Simulation summary

Q: What does ωB97M-V//ωB97X-D3(BJ) give for the gas-phase ligand exchange W((CH3)3CN)2(N(CH3)2)2 + BH3 → WH((CH3)3CN)2(N(CH3)2) + BH2N(CH3)2 (remark: not checked against measurements)?
A: The ΔH of reaction at 298 K is -108.7 kJ mol⁻¹, the molar Gibbs energy change on reaction at 100 °C and a pressure of 1 bar is -114.9 kJ mol⁻¹, the molar Gibbs energy change on reaction at 200 °C and a pressure of 1 bar is -117.5 kJ mol⁻¹, the molar Gibbs energy change on reaction at 300 °C and a pressure of 1 bar is -120.1 kJ mol⁻¹ and the molar Gibbs energy change on reaction at 400 °C and a pressure of 1 bar is -122.8 kJ mol⁻¹.

Q: What does PBE0-D3(BJ)//ωB97X-D3(BJ) give for the BBr$_{2}$ + GeH$_{3}$Br abstraction channel of the gas-phase BBr$_{3}$ + GeH$_{3}$ reaction?
A: The ΔH of reaction at 298 K is 61.3 kJ mol⁻¹.

Q: What does ωB97M-V//ωB97X-D3(BJ) give for the gas-phase ligand exchange TiH2CpCl + SiH4 → TiH3Cp + SiH3Cl (remark: not checked against measurements)?
A: The ΔH of reaction at 298 K is 125.4 kJ mol⁻¹, the molar Gibbs energy change on reaction at 100 °C and a pressure of 1 bar is 116.6 kJ mol⁻¹, the molar Gibbs energy change on reaction at 200 °C and a pressure of 1 bar is 114.1 kJ mol⁻¹, the molar Gibbs energy change on reaction at 300 °C and a pressure of 1 bar is 111.4 kJ mol⁻¹ and the molar Gibbs energy change on reaction at 400 °C and a pressure of 1 bar is 108.7 kJ mol⁻¹.

Task: estimate the PW6B95-D3(BJ)//ωB97X-D3(BJ) result for the gas-phase abstraction Sc(Me-amd)Cp2 + H → Sc(CH3NC(CH2)NCH3)Cp2 + H2 (Me-amd: N,N'-dimethylacetamidinate) (remark: the same calculation in ωB97M-V missed its lab check on transition metals' reaction enthalpies).
Answer: ΔH of reaction at 298 K -34.1 kJ mol⁻¹

Q: What does PBE0-D3(BJ)//ωB97X-D3(BJ) give for the gas-phase ligand-transfer reaction leading from VCl$_{4}$ + Al(N(CH$_{3}$)$_{2}$)3 to V(N(CH$_{3}$)$_{2}$)Cl$_{3}$ + Al(N(CH$_{3}$)$_{2}$)2Cl (remark: not checked against measurements)?
A: The ΔH of reaction at 298 K is -99.8 kJ mol⁻¹.

Task: estimate the r²SCAN-D4//ωB97X-D3(BJ) result for the protolytic elimination of HF from RuH$_{3}$F$_{2}$ + H$_{2}$ to form RuH$_{4}$F in the gas phase (remark: the same calculation in ωB97M-V missed its lab check on transition metals' reaction enthalpies).
Answer: ΔH of reaction at 298 K -4.1 kJ mol⁻¹

Task: estimate the CCSD(T)//ωB97X-D3(BJ) result for the gas-phase formation of TaH$_{4}$(CH$_{3}$O) and BH$_{2}$OCH$_{3}$ from TaH$_{3}$(CH$_{3}$O)$_{2}$ and BH$_{3}$ via ligand exchange (remark: not checked against measurements).
Answer: ΔH of reaction at 298 K 64.0 kJ mol⁻¹

Q: What does PW6B95-D3(BJ)//ωB97X-D3(BJ) give for the gas-phase ligand exchange BH2Br + SiH4 → BH3 + SiH3Br (remark: not checked against measurements)?
A: The ΔH of reaction at 298 K is 7.9 kJ mol⁻¹.

Q: What does PW6B95-D3(BJ)//ωB97X-D3(BJ) give for the gas-phase reaction Ru(dmbd)(CO)2 + Si(NH2)4 → RuH(NHSi(NH2)3)(dmbd)(CO)2 (second reactant: a molecular model of an amino group; surface modeled: silicon nitride; dmbd: 2,3-dimethylbutadiene) (remark: not checked against measurements; the new group bends back onto the metal, which a surface may not allow)?
A: The ΔH of reaction at 298 K is -28.2 kJ mol⁻¹.

Task: estimate the PBE0-D3(BJ)//ωB97X-D3(BJ) result for the gas-phase ligand exchange MoH2Cp2 + TiCl4 → MoHCp2Cl + TiHCl3 (remark: not checked against measurements).
Answer: ΔH of reaction at 298 K 114.7 kJ mol⁻¹

Q: What does ωB97M-V//ωB97X-D3(BJ) give for the protolytic elimination of CH$_{3}$OH from Ta(CH$_{3}$O)$_{5}$ + HI to form Ta(CH$_{3}$O)$_{4}$I in the gas phase (remark: this method missed its lab check on transition metals' reaction enthalpies)?
A: The ΔH of reaction at 298 K is -19.7 kJ mol⁻¹, the molar Gibbs energy change on reaction at 100 °C and a pressure of 1 bar is -22.6 kJ mol⁻¹, the molar Gibbs energy change on reaction at 200 °C and a pressure of 1 bar is -23.4 kJ mol⁻¹, the molar Gibbs energy change on reaction at 300 °C and a pressure of 1 bar is -24.2 kJ mol⁻¹ and the molar Gibbs energy change on reaction at 400 °C and a pressure of 1 bar is -24.9 kJ mol⁻¹.

Q: What does PW6B95-D3(BJ)//ωB97X-D3(BJ) give for the gas-phase formation of CoCl(CO)$_{3}$ and Ti(CH$_{2}$CHCH$_{2}$)Cl$_{3}$ from Co(CH$_{2}$CHCH$_{2}$)(CO)$_{3}$ and TiCl$_{4}$ via ligand exchange (remark: not checked against measurements)?
A: The ΔH of reaction at 298 K is 47.1 kJ mol⁻¹.

Q: What does r²SCAN-D4//ωB97X-D3(BJ) give for the protolytic elimination of HCl from CuCl + CH$_{3}$CH$_{2}$OH to form Cu(CH$_{3}$CH$_{2}$O) in the gas phase (remark: the same calculation in ωB97M-V missed its lab check on transition metals' reaction enthalpies)?
A: The ΔH of reaction at 298 K is 108.6 kJ mol⁻¹.

Task: estimate the PBE0-D3(BJ)//ωB97X-D3(BJ) result for the gas-phase ligand exchange Cu(iPr-amd) + BCl3 → CuCl + BCl2N(C(CH3)(NCH(CH3)2))(CH(CH3)2) (iPr-amd: N,N'-diisopropylacetamidinate) (remark: not checked against measurements).
Answer: ΔH of reaction at 298 K -132.7 kJ mol⁻¹

Q: What does CCSD(T)//ωB97X-D3(BJ) give for the protolytic elimination of HCl from NbCl$_{5}$ + CH$_{3}$CH$_{2}$OH to form Nb(CH$_{3}$CH$_{2}$O)Cl$_{4}$ in the gas phase (remark: the same calculation in ωB97M-V missed its lab check on transition metals' reaction enthalpies)?
A: The ΔH of reaction at 298 K is -48.3 kJ mol⁻¹.

Task: estimate the PW6B95-D3(BJ)//ωB97X-D3(BJ) result for the protolytic elimination of HF from WOF$_{2}$I$_{2}$ + HI to form WOFI$_{3}$ in the gas phase (remark: the same calculation in ωB97M-V missed its lab check on transition metals' reaction enthalpies).
Answer: ΔH of reaction at 298 K 29.1 kJ mol⁻¹

Task: estimate the r²SCAN-D4//ωB97X-D3(BJ) result for the homogeneous gas reaction in which PtCl₂(CO)₂ and SiF₄ swap ligands to yield PtClF(CO)₂ and SiClF₃ (remark: not checked against measurements).
Answer: ΔH of reaction at 298 K 111.4 kJ mol⁻¹

Q: What does r²SCAN-D4//ωB97X-D3(BJ) give for the protolytic elimination of HF from TaCl$_{2}$F$_{3}$ + HCl to form TaCl$_{3}$F$_{2}$ in the gas phase (remark: the same calculation in ωB97M-V missed its lab check on transition metals' reaction enthalpies)?
A: The ΔH of reaction at 298 K is 32.6 kJ mol⁻¹.

Task: estimate the PW6B95-D3(BJ)//ωB97X-D3(BJ) result for the gas-phase protonolysis Ta(N(CH$_{3}$)$_{2}$)5 + HCOOH → Ta(N(CH$_{3}$)$_{2}$)4(HCOO) + HN(CH$_{3}$)$_{2}$ (remark: the same calculation in ωB97M-V missed its lab check on transition metals' reaction enthalpies).
Answer: ΔH of reaction at 298 K -96.5 kJ mol⁻¹

Task: estimate the PW6B95-D3(BJ)//ωB97X-D3(BJ) result for the gas-phase oxidative addition Pt(CH3)2(CO) + GeH4 → PtH(GeH3)(CH3)2(CO) (remark: the same calculation in ωB97M-V missed its lab check on transition metals' reaction enthalpies; a species has a lower, rearranged form; the bond is only partly broken in the product).
Answer: ΔH of reaction at 298 K -66.3 kJ mol⁻¹

Task: estimate the r²SCAN-D4//ωB97X-D3(BJ) result for the gas-phase protolysis Ta(NH2)3F2 + NH3 → Ta(NH2)4F + HF (remark: the same calculation in ωB97M-V missed its lab check on transition metals' reaction enthalpies).
Answer: ΔH of reaction at 298 K 112.0 kJ mol⁻¹

Task: estimate the ωB97M-V//ωB97X-D3(BJ) result for the gas-phase ligand exchange WHCl5 + AlH3 → WH2Cl4 + AlH2Cl (remark: not checked against measurements).
Answer: ΔH of reaction at 298 K -137.0 kJ mol⁻¹, molar Gibbs energy change on reaction at 100 °C and a pressure of 1 bar -142.4 kJ mol⁻¹, molar Gibbs energy change on reaction at 200 °C and a pressure of 1 bar -143.9 kJ mol⁻¹, molar Gibbs energy change on reaction at 300 °C and a pressure of 1 bar -145.3 kJ mol⁻¹ and molar Gibbs energy change on reaction at 400 °C and a pressure of 1 bar -146.7 kJ mol⁻¹

Task: estimate the PBE0-D3(BJ)//ωB97X-D3(BJ) result for the protolytic elimination of HCl from SiCl$_{2}$(OH)$_{2}$ + H$_{2}$O to form SiCl(OH)$_{3}$ in the gas phase.
Answer: ΔH of reaction at 298 K -14.8 kJ mol⁻¹

Q: What does PW6B95-D3(BJ)//ωB97X-D3(BJ) give for the gas-phase formation of HfH$_{4}$ and AlH$_{2}$Cl from HfH$_{3}$Cl and AlH$_{3}$ via ligand exchange (remark: not checked against measurements)?
A: The ΔH of reaction at 298 K is 62.2 kJ mol⁻¹.

Task: estimate the PBE0-D3(BJ)//ωB97X-D3(BJ) result for the protolytic elimination of CH$_{4}$ from Al(CH$_{3}$)$_{3}$ + CH$_{3}$CH$_{2}$OH to form Al(CH$_{3}$CH$_{2}$O)(CH$_{3}$)$_{2}$ in the gas phase.
Answer: ΔH of reaction at 298 K -140.6 kJ mol⁻¹